V2SSe2Te (space group P3m1) was studied in rVV10, where its lowest q = 0 optical phonon frequency ν_opt (minus sign if imaginary) equals 27.49 cm^-1. Within r2SCAN, orthorhombic ZrSi2C3 (space group Imm2, #44) (biaxially strained by -3.6% in the (100) plane, cell otherwise fixed) is found to have an E(ε) − E(0) of 53.59 meV atom⁻¹ and a mean in-plane normal stress in the tension-positive convention of -21.02 GPa. hexagonal intermetallic Ti4GaSn (space group P-6m2, #187) (biaxially strained by -4.5% in the (11-20) plane, cell otherwise fixed) was studied in r2SCAN, where its average nearest-neighbour interatomic distance equals 2.589 Å, its shortest Ga nearest-neighbour distance equals 2.577 Å and its maximum first-shell Ga–neighbour separation r_max equals 2.951 Å. Within HSE06, tetragonal CsCl2 (cesium chloride) (space group I4/mmm, #139) (uniaxially strained by -0.5% along [100]) is found to have a computed bandgap of 3.36 eV.